Compound & Space group & System & Theory & Remark & Result & lab value \\
\hline
BiBa2H & P4/nmm & - & vdW-DF3-opt2 & - & mean electron effective mass 0.30 m_e & - \\
Al2CuO4 spinel & - & +1% uniaxial strain along [001] & CHGNet 0.3.0 (machine-learned potential) & - & energy relative to the unstrained cell 0.282 meV/atom; uniaxial stress, positive in tension 0.894 GPa & - \\
C6H8P2 & P21/c & - & rVV10 & doubtful & mean electron effective mass 0.46 m_e & - \\
MnF2 & P4/nbm & - & DFT-HSE06 & - & mean electron effective mass 0.50 m_e & - \\
Sn3AgAu4Sr2 & P-4m2 & +2% biaxial strain in the (001) plane & DFT-r2SCAN & - & volume 25.0 Å³/atom & - \\
Co5W & Cmmm & - & DFT-r2SCAN & - & density of states within about 0.2 eV of the Fermi level 0.837 states/eV per atom; spin polarisation near the Fermi level -54.80 %; largest spin moment on one atom 1.558 μB & - \\
UPd5Al2 & I4/mmm & +2.25% biaxial strain in the (110) plane & vdW-DF-cx & - & density of states within about 0.2 eV of the Fermi level 1.103 states/eV per atom; spin polarisation near the Fermi level 77.46 %; largest spin moment on one atom 2.048 μB & - \\
AuPtBa4 & C2/m & - & MACE-MPA-0 (machine-learned potential) & - & volume 49.3 Å³/atom & - \\
Pb2NiPdLa2 & P-6m2 & - & PET-OMat-S (machine-learned potential) & - & shear modulus (Hill average) 20.65 GPa; Young's modulus (Hill average) 56.07 GPa; elastic constant C11 113.3 GPa; elastic constant C12 83.95 GPa; elastic constant C13 48.03 GPa; elastic constant C33 61.90 GPa & - \\
AsS2 & P-3m1 & - & rev-vdW-DF2 & - & elastic constant C13 13.42 GPa; elastic constant C33 38.17 GPa; elastic constant C44 7.87 GPa; Poisson's ratio (Hill average) 0.309 & - \\
CdBe4S3Te2 & Imm2 & - & DFT-PBEsol & - & formation energy -0.62 eV/atom & - \\
KHf2PbO6 & C2/c & - & DFT-r2SCAN & - & lattice constant a 12.25 Å; lattice constant b 9.758 Å; lattice constant c 6.033 Å; density 6.668 g/cm³; mean distance to the nearest neighbour 2.091 Å; β of the conventional cell 104.9 ° & - \\
36H-SiC & - & +6.75% shear strain between [0001] and [11-20] & DD-RSH-CAM & - & computed smallest direct gap 3.833 eV & unstrained SiC (3C, F-43m): smallest direct gap = 6.0 eV (298 K) \\
WRu4Al3 & I4/mmm & - & TPSS & - & density of states within about 0.2 eV of the Fermi level 0.327 states/eV per atom & - \\
Li4CdN2 & C2/m & +2.4% biaxial strain in the (0001) plane, other dimensions held & DFT-r2SCAN & doubtful & extinction coefficient at 589 nm 0.226 & - \\
Ge9C7 & P3m1 & - & optB88-vdW & - & density of states within about 0.4 eV of the Fermi level 0.238 states/eV per atom & - \\